First-principles data

Task: estimate the PBEsol on HSE06 geometries result for a defect pair of a scandium substitutional on aluminum and a zirconium substitutional on aluminum (Sc_Al–Zr_Al) in AlN (charge -1, spin 1, about Cs symmetry, nucleus: Al with 4 N at 1.83 to 1.90 Å, 3.24 Å from the atom with the most spin, mean of 2 alike) (remark: the sign means little, as η is near 1).
Answer: ²⁷Al quadrupolar coupling constant -2.86 MHz

Q: What does DD-PBE0 on HSE06 geometries give for a niobium substitutional on aluminum (Nb_Al) in alpha-Al2O3 (R-3c) (charge +1, spin 1/2, about C1 symmetry, nucleus: Al with 6 O at 1.85 to 1.98 Å, 3.59 Å from the atom with the most spin)?
A: The ²⁷Al quadrupolar coupling constant is 1.78 MHz and the net unpaired spin inside the atomic Voronoi polyhedron is 0.003 electrons.